Calculated properties

| Crystal | Case | Functional | Remark | net Ru deposition per ALD cycle at 200 °C [atoms/nm²] |
|---|---|---|---|---|
| three-step thermal ALD cycle Ru(chd)(CO)3 → O2 → H2 depositing Ru on Ru(10-11) | doses: 10 Pa for 2 s then 100 Pa for 10 s then 100 Pa for 10 s, with 5 s purges, chd: 1,3-cyclohexadiene | a mean-field microkinetic model on r2SCAN+rVV10//rev-vdW-DF2 (worse than guessing on published processes) | this model missed its lab check; the precursor already loosens a ligand as it lands; the model has no sink for the precursor's carbon, so any that stays limits growth; saturation is unsure, as dense layers rebuild the surface; unlimited, CVD-like growth from an endless supply of gas | 300 |